Within r2SCAN+U, pyrochlore Y$_2$Mn$_2$O$_7$ is found to have a bulk modulus of 205 GPa.
Within r2SCAN+rVV10, C$_{18}$H$_{28}$MnN$_6$O$_2$S$_2$ (P$\bar{1}$) is found to have a shear modulus of 5.3 GPa, a Young's modulus of 14.0 GPa, a Poisson ratio of 0.31, a density of 1.45 g/cm³, a hydrostatic bulk modulus of 10.9 GPa and a universal anisotropy index of 4.3.
Ni$_4$Pt$_5$ (I4/mmm) was studied in r²SCAN, where its states at the Fermi level equals 1.19 per eV per atom.
Within r2SCAN+rVV10, AgTeSe$_4$ (P2/c) is found to have a mean Bader basin volume (Ag) of 21.7 Å³, a mean Bader basin volume (Te) of 29.9 Å³ and a mean Bader basin volume (Se) of 27.6 Å³.